| formula | space group | theory | result |
|---|---|---|---|
| C11H14BCoF4 | #9 | r²SCAN+rVV10 | ΔEf -0.5 eV per atom |
| Rb2KIrCl6 | #164 | r²SCAN+rVV10 | energy above hull (E_hull) 27 meV per atom; E_coh 3.50 eV per atom; ρ 3.25 g/cm3; heat of formation with spin-orbit effects included -1.704 eV per atom |
| L12 LaTl3 | - | r2SCAN | La-site Vzz 0.00 ×10²¹ V/m²; Tl-site Vzz 28.3 ×10²¹ V/m²; Tl quadrupolar asymmetry parameter ηQ 0.00 |
| PrCd2 | #191 | r2SCAN | Bader volume averaged over Pr sites 23.9 Å3; Bader volume averaged over Cd sites 27.2 Å3 |
| MgGa2P2 | #194 | r2SCAN | reflectivity for light of wavelength 450 nm 42 %; reflectivity for light of wavelength 550 nm 39 %; reflectivity for light of wavelength 633 nm 36 %; reflectivity for light of wavelength 650 nm 36 % |
| Y2C | Cmcm | r2SCAN | Drude plasma energy ħΩ_p 1.83 eV; Fermi velocity vF (rms) 2.71 ×10⁵ m/s; ρ·λ 42.0 ×10⁻¹⁶ Ω m²; min. plasma freq. 1.38 eV; largest principal value of ωp 2.03 eV; ρλ product along the best axis 34.1 ×10⁻¹⁶ Ω m² |
| Ba4PdAg3 | #25 | r2SCAN | ΔEf -0.3 eV per atom |
| Sc4PtCu2Ga | #166 | r2SCAN | ΔEf -0.7 eV per atom |
| Ho2S3 | P21/m | r2SCAN | conduction-band density-of-states effective mass 0.73 mₑ; 300 K effective density of conduction-band states NC 1.6e+19 cm^-3; CB1–CB2 separation 0.09 eV; hole eff. mass 1.2 mₑ; density of states effective mass of holes 1.1 mₑ; hole effective density of states (Nv) at room temperature 3e+19 cm^-3 |
| MnFe3Ga | P21/m | r2SCAN | elastic constant C46 34.9 GPa |
| K3LaPr2Te6 | C2/m | r²SCAN+rVV10 shifted to the HSE06 gap | refractive index in the long-wavelength limit 2.49; ε_inf 6.18; index of refraction n for 589 nm light 2.81; optical birefringence (λ → ∞) 0.173; optical anisotropy Δn (589 nm) 0.312; photon energy at which the direct absorption coefficient reaches 1 μm⁻¹ 2.65 eV |
| YScPdGa | #38 | r2SCAN | elastic constant C11 133 GPa; elastic constant C12 70.2 GPa; elastic constant C13 60.8 GPa; elastic constant C22 108 GPa; elastic constant C23 48.5 GPa; elastic constant C33 143 GPa |
| Nb3Rh2In3 | P-62m | r2SCAN | per-atom electron population of the occupied In(5p) states 2.2; occupied In 5p band centre relative to EF -3.43 eV |
| Rb2UO2Cl4·2H2O | #2 | r²SCAN+SOC | spin-orbit-induced spin splitting in the valence band 0.00 meV; coefficient α of the SOC-induced valence-band spin splitting 0.00 eV Å; conduction-band spin splitting 0.00 meV; conduction band spin splitting parameter αc 0.00 eV Å |
| FrAg2AuS2 | #12 | r²SCAN+rVV10 shifted to the HSE06 gap | photon energy at which the direct absorption coefficient reaches 1 μm⁻¹ 3.15 eV; calculated absorption threshold measured from the band-gap energy 0.58 eV; photon energy at which the direct absorption coefficient reaches 10 μm⁻¹ 3.33 eV; linear absorption coefficient (direct transitions, 589 nm) 0.00 per μm; ideal solar cell efficiency for a 0.5 μm thick absorber with direct absorption only 2.6 % |
| Y2CuAs2 | #194 | r2SCAN | cell volume per atom 21 Å3/atom |